Calculated properties

formula  symmetry  system  method  result
SnSi7C8  R3m, #160  +1% biaxial strain parallel to (0001)  GFN1-xTB (tight binding)  computed bandgap energy 1.8 eV
LaAu5  P6/mmm  on the lattice of PuAu5  r²SCAN  B0 130 GPa